Simulation summary

GaAs (gallium arsenide) (F-43m), Si substituting for As at the As-core 60° perfect dislocation, Burgers vector 1/2⟨110⟩, line along ⟨110⟩, glide plane (111), core structure: glide set, with a 5/7 ring and a single period, one defect per 16.0 Å of line
functional: r2SCAN meta-GGA
shortest bond length of Si at the dislocation core in the +1 charge state: 2.33 angstrom
Löwdin charge on Si at the dislocation core in charge state +1: 0.14 e
distance from the dislocation core center to the most stable site, q = +1: 0.8 angstrom
excess Voronoi cell volume in the defect-free core at its preferred segregation site (charge state +1): 8.7 %